the reaction Si2H6* + F* → SiH3SiH2* + HF* on Si-terminated ZrSi2(021) (axes c < a < b) was studied in rev-vdW-DF2 (remark: not checked against measurements; a pose with a barely broken bond is lower), where its reaction energy (each species adsorbed separately) equals 0.20 eV. A freestanding 1.83 nm (101) film of Al3Ti (titanium trialuminide) (No. 139) (D022, 21 layers thick, both faces Al-terminated, termination plane 0.87 Å over the next Al layer, T = 300 K, conduction along [010]) was studied in RPBE on rescaled r2SCAN geometries (remark: not checked against measurements), where its ballistic conductance per width (Fermi level shifted by -0.2 eV) equals 11.9 G₀/nm, its ballistic conductance per width (Fermi level shifted by -0.1 eV) equals 11.0 G₀/nm, its ballistic conductance per width (Fermi level shifted by +0.1 eV) equals 8.72 G₀/nm and its ballistic conductance per width (Fermi level shifted by +0.2 eV) equals 7.63 G₀/nm. An In atom (bonded to 5 O; 3.51 Å from the defect) at an O vacancy (charge +2; the missing O was bonded to 2 In and 2 Zn; nearest metals In at 2.4 Å, In at 2.5 Å, Zn at 2.6 Å, Zn at 2.6 Å and Zn at 3.4 Å) in a-In-Zn-O (cation ratio In:Zn = 1:5) was studied in DFT (r2SCAN) (remark: such values missed their lab check, which had only other elements; a learned potential made the glass), where its quadrupole coupling C_Q of ¹¹⁵In equals 247 MHz and its field-gradient asymmetry η equals 0.65. a Si dangling bond with three N back-bonds and added OH near the Si3N4 interface on the polar faces of Al0.25Ga0.75N (1.0 Å into amorphous Si3N4 from interface 2 (N face, (000-1), of Al0.25Ga0.75N)) was studied in hybrid DFT (HSE06) (remark: one site in one model; the site was built around H, so may be tight; a lower structure may be missing; not checked against measurements), where its passivation reaction energy (negative if exothermic) exchanging atoms with O2 molecules and H2 molecules (Fermi level at mid-gap of Al0.25Ga0.75N) equals -3.78 eV and its passivation reaction energy (negative if exothermic) from H2O, releasing 1/2 H2 (Fermi level at mid-gap of Al0.25Ga0.75N) equals -1.17 eV. An H atom (neighbours In at 1.77 Å (which has 5 O); nearest O at 2.78 and 2.90 Å) at interstitial H (charge -1; as H on metal; nearest metals In at 1.8 Å, In at 2.7 Å, Zn at 2.8 Å, Zn at 2.9 Å and Zn at 3.5 Å) in amorphous 2:1:1 indium-gallium-zinc oxide was studied in HSE06 on r2SCAN geometries (remark: such values missed their lab check, which had only other elements; a learned potential made the glass; usually not the lowest form at this charge), where its quadrupole coupling C_Q of ²H equals 0.057 MHz and its field-gradient asymmetry η equals 0.01. A defect pair of a B-on-Ga substitution and a Ga interstitial in GaN (gallium nitride) (charge 0, Cs symmetry, local vibrational mode: the highest of 4, mainly a stretch of N-B) was studied in PBEsol at r2SCAN's lattice, where its harmonic wavenumber equals 1524 cm-1. Within HSE06 ΔSCF, a Si atom (bonded to 4 Si at 2.35 Å; 2.7 Å from the defect's centre; 7.1 Å into the Si from the Si/SiO2 interface at the channel's lower face) at interstitial H (charge -1; 7.4 Å into the Si from the Si/SiO2 interface at the channel's lower face) in a stack of Si(001)/SiO2/ZrO2 stack (remark: atoms' shifts narrowly missed their lab check; one small model of the interface; the frozen core made Si's shifts 12% too large in test molecules) is found to have a core-level Si 2p binding-energy shift (relative to the same atom without the defect) of -0.48 eV. an O vacancy near the interface of amorphous HfO2 on monolayer MoS2 (layer: amorphous HfO2, distance from interface 2: 6.1 Å, bonded atoms: 3 Hf) was studied in TASK (remark: one site in one model; not converged with the cell's size; a lower structure may be missing; the same calculation in HSE06 missed its lab check), where its effective correlation energy U (charge +1) equals -0.70 eV. Within DFT-PBEsol, Mg+Hf co-substituted Al0.75Sc0.25N in the zinc blende structure (cation site fractions: Mg 2.08%, Hf 2.08%) (zero stress, one Al34Sc12HfMgN48 special quasirandom structure (SQS)) (remark: not checked against measurements) is found to have a lattice constant a of 4.512 Å. Within ωB97M-V/SMD//B3LYP-D4, the etch reaction of Ge(OH)3-GeH3 with N(CH3)4⁺/OH⁻ (germanium cluster model, Ge-Ge bond breaking, aqueous) (associative route in 1 M pre-associated etchant with 3 extra explicit solvent waters) (remark: this method missed its lab check; ωB97M-V's barriers for Ge and SiGe are far above those from measured etch rates) is found to have a gas-phase electronic part of the Gibbs energy barrier at 25 °C of -132.3 kJ/mol, a continuum solvation part of the Gibbs energy barrier at 25 °C of 143.2 kJ/mol, a zero-point part of the Gibbs energy barrier at 25 °C of -0.7 kJ/mol, a thermal enthalpy part of the Gibbs energy barrier at 25 °C of -2.5 kJ/mol and an entropic (-TΔS) part of the Gibbs energy barrier at 25 °C of 61.5 kJ/mol. I bound to a monovacancy in Mo (molybdenum) (No. 229) (iodine with 14 Mo in its first coordination shell) was studied in RPBE on rescaled r2SCAN geometries (remark: not checked against measurements; the small cell strains the interstitial, raising its energy), where its binding energy of interstitial I to the vacancy (positive if they attract, without zero-point energy) equals 9.76 eV and its binding energy of interstitial I to the vacancy (positive if they attract, with zero-point energy from r2SCAN) equals 9.77 eV. Within rev-vdW-DF2, the reaction Ti(CH3)Cl* → Ti(CH3)* + Cl* on Si/Ti-terminated Ti5Si3(0001) is found to have a Ti-Cl distance in the transition state (breaking bond) of 2.86 Å, a magnitude of the transition state's imaginary frequency (rigid slab) of 85 cm-1, a net Bader charge on the adsorbate in the transition state of -0.14 e and a zero-point correction to the forward barrier of -0.01 eV. Within harmonic transition-state theory on rev-vdW-DF2, the reaction Al(N(CH3)2)2Cl* → Al(N(CH3)2)2* + Cl* on Al/Cu-terminated θ-CuAl2(101) (remark: this method missed its lab check on barriers) is found to have a log10 of the forward rate constant in s⁻¹ (200 °C) of 7.7, a log10 of the forward rate constant in s⁻¹ (300 °C) of 8.8, a log10 of the forward rate constant in s⁻¹ (400 °C) of 9.7, a log10 of the backward rate constant in s⁻¹ (300 °C, per site at unit coverages) of 12.3 and a log10 of the reaction probability per collision from the gas (300 °C) of 0.0. An O atom (bonded to 3 Al at 1.83 Å; 2.5 Å from the defect's centre; 5.0 Å into the amorphous Al2O3 from the interface) at an O vacancy with added N (charge -1; 5.3 Å into the amorphous Al2O3 from the interface) in a stack of a-Al2O3/a-InGaZn4O7 stack was studied in r2SCAN ΔSCF on HSE06 geometries (remark: atoms' shifts narrowly missed their lab check; one small model of the interface), where its core-level O 1s binding-energy shift (relative to the mean line inside the amorphous Al2O3 without the defect) equals -1.57 eV. A defect pair of a Ti-on-Mg substitution and an O vacancy in MgO (magnesium oxide) (charge -1, spin 3/2, about C4v symmetry, nucleus: O with 6 Mg at 2.09 to 2.13 Å, 4.5 Å from the atom with the most spin, mean of 4 alike) was studied in r2SCAN on HSE06 geometries, where its quadrupole coupling eQVzz/h of ¹⁷O equals 0.06 MHz and its net spin on the atom (in its Voronoi cell) equals -0.004 electrons. Within DFT (r2SCAN), a free-standing 0.78 nm diameter [110] nanowire of ScAl (Pm-3m) (12 atoms per repeat, as Al6Sc6, 300 K, current along the wire, by projection on atomic spheres) (remark: magnetic here, unlike the bulk, perhaps spuriously) is found to have a share of the ballistic conductance (on the undercoordinated atoms) of 99.0 %. An O atom (of a hydroxyl; neighbours Ga at 1.96 Å (which has 5 O), In at 2.26 Å (6 O), In at 2.26 Å (6 O); H at 1.004 Å; 1.0 Å from the defect) at interstitial H (charge +1; as a hydroxyl; nearest metals Ga at 2.5 Å, Ga at 2.5 Å, Zn at 2.6 Å, In at 2.7 Å and In at 2.7 Å) in amorphous 2:1:2 indium-gallium-zinc oxide (1 eV broadening, energies calibrated against the measured ZnO peak) was studied in r2SCAN with half a core hole (remark: such values missed their lab check; a learned potential made the glass; includes a lasting rearrangement of the glass), where its onset of the O K-edge absorption (where the cross-section reaches 0.25 Mb) equals 533.58 eV, its centroid of the O K-edge absorption (over 528 to 548 eV) equals 540.17 eV, its peak energy of the O K-edge absorption (1st of 2 peaks) equals 537.3 eV and its peak energy of the O K-edge absorption (2nd of 2 peaks) equals 540.6 eV. The band of the rock of CH3 bonded to C (mixed with the twist of CH2 bonded to C and Zn; the higher in wavenumber of 2 such; one mode per cell) at the reacting site before the step O-H* + O-ZnEt* → (O)2Zn* + C2H6 (earlier: ZnEt2 binds at O-H and loses Et as C2H6) on a-InGaZnO4 surface at a coverage of 6.9 OH/nm² (1.2 nm² surface cell) was studied in rev-vdW-DF2 (remark: such values missed their lab check in r2SCAN+rVV10; one small patch, and a learned potential made the glass), where its harmonic wavenumber equals 1214 cm-1. the transition state of the gas-phase protolysis Co(EtCp)2 + CH3OH → Co(CH3O)(EtCp) + EtCpH (doublet path; EtCpH: 1-ethylcyclopentadiene) was studied in ωB97X-D3(BJ), where its H-C distance (forming bond) equals 1.29 Å and its H-C Mayer bond order (forming bond) equals 0.57. Hg on Hf's site in monoclinic HfO2 (P21/c) (charge -3, spin 1/2, about C1 symmetry) was studied in DD-PBE0 on HSE06 geometries (remark: this charge is never the stable one), where its net spin on all the Hf atoms equals 0.09 electrons, its net spin on all the Hg atoms equals 0.45 electrons and its net spin on all the O atoms equals 0.46 electrons. Within CCSD(T) with measured sublimation enthalpies, the reaction Pt(MeCp)(CH3)3(g) + 9 H2O(g) → Pt(s) + 9 CO(g) + 17 H2(g) is found to have a reaction enthalpy at 298 K of 10.24 eV. Within DFT (r2SCAN), interstitial F at the coincidence interface of RuAl(110) with O-terminated α-quartz SiO2(0001) (one solute atom per 1.26 nm², matched at 10:6 surface cells, rotated by 0°, SiO2 strained by 1.1% and -1%) (remark: not checked against measurements; an idealized interface, with no sites tried inside the SiO2; the partner has distorted; may not be fully relaxed; the host has moments that may be an artifact; the interface was relaxed in a higher electronic state; the conductor would break within itself first; the fracture surfaces are metastable; the bare oxygen-rich face may have a lower form) is found to have a free-surface segregation energy from an interstitial site in bulk RuAl (negative if bound) (solute on the RuAl fracture surface) of -6.20 eV. One impact of a neutral 25 eV Ar atom on Si(100)-(2×1), with one H on each dimer atom, after adding 5.1 HCl per nm² (polar angle 0°, aim 0.1 Å from highest Si, trajectory clearing Cl at 1.1 Å above the top by 1.65 Å and Si at the top by 0.10 Å, T_slab = 0 K) was studied in RPBE on r2SCAN geometries (remark: not checked against measurements; one trajectory, not a mean), where its lasting energy change (of the relaxed slab and whatever left it, at rest, over the untouched slab and the free projectile) equals 4.66 eV. gaseous SeH(OEt) (name: ethoxohydridoselenium) was studied in G0W0@ωB97X-D3(BJ)//ωB97X-D3(BJ) (remark: not checked against measurements), where its binding energy of occupied level 9 (counted from the highest, with levels of like energy grouped) equals 20.4 eV, its binding energy of occupied level 10 (counted from the highest, with levels of like energy grouped) equals 22.2 eV, its binding energy of occupied level 11 (counted from the highest, with levels of like energy grouped) equals 24.5 eV and its binding energy of occupied level 12 (counted from the highest, with levels of like energy grouped) equals 31.3 eV.